First-principles data

crystal & symmetry & method & cell volume per atom [Å3/atom] \\
\hline
tetragonal Mn$_{2}$SBr$_{2}$ & I$\bar{4}$m2 & r2SCAN+rVV10 & 26.3 \\